Calculations on Al on Mg's site in MgGa2SiAs4 [I-42m] with r²SCAN with HSE06 band edges yield a trap level Et − Ev (+1/0) of 1.54 eV and a donor ionization energy (+1/0) of 0.01 eV.
With r²SCAN with HSE06 band edges, we obtain for V_Al in grossular (Al2Ca3O12Si3) (remark: further charges may be stable) a trap level Et − Ev (-2/-3) of 3.02 eV and a trap depth Ec − Et (-2/-3) of 4.05 eV.
With DFT-HSE06, we obtain for Cl_i in hexagonal Cl4ErH2Pr [#187] (remark: 4f levels left out) a trap level Et − Ev (+1/-1) of 2.65 eV and a trap depth Ec − Et (+1/-1) of 2.34 eV.
With DFT-r2SCAN, we obtain for La on Zr's site next to N on O's site in monoclinic ZrO2 [P21/c] (remark: the host may rearrange around La_Zr–N_O(+4)) a trap level Et − Ev (+4/+3) of 0.32 eV.